Crystal, Method, Remark, Reaction enthalpy at 298 K [kJ/mol]
gas-phase reaction GaH2(iBu) → GaH + isobutane, r2SCAN-D4//PBE0-D3(BJ), not checked against measurements, 58.2